First-principles data

compound, symmetry, case, functional, remark, theoretical band gap [eV], lab value
Pb₂CaTe₃, "Immm, no. 71", "+1% strain along [010], no Poisson relaxation", TASK, -, 2.04, -
TaAg₂LiSe₄, "P222, no. 16", -, HSE06 hybrid DFT, -, 2.08, -
SnHgNa₂Cl₆, "R3, no. 146", -, DD-r²SCANH, -, 3.18, -
Al₅PdY, "P4/mmm, no. 123", -0.5% [100] uniaxial strain, HSE06 hybrid DFT, -, 0.00, -
VNa₂CsO₄, "I4̄2m, no. 121", -, DFT (PBEsol), -, 3.51, -
Cu3AuS2, R32, +1.5% uniaxial strain along [0001], evGW0@PBEsol, "doubtful: the step to a band edge, which was taken from another method's bands, may not hold here", 1.56, -
C23H25NO4, P-1, -, HSE06+D3, -, 2.64, -
Zr2Ru3NiSi2Ge, Amm2, -, SCAN, -, 0.00, -
SnBa₂Sb₂, "Immm, no. 71", lattice fixed to that of Ba₂SnBi₂, OFR2, -, 0.00, -
In₂TlKCl₄, "P2/m, no. 10", -, DFT (PBEsol), -, 1.73, -
magnesium germanium diphosphide, "I4̄2d, no. 122", P = 4.5 GPa, MS2, -, 1.62, "MgGeP2 (sphalerite, F-43m) at ambient pressure: band gap 2.0 eV"
BeNaAs, "P6₃/mmc, no. 194", -, HSE06 hybrid DFT, -, 2.00, -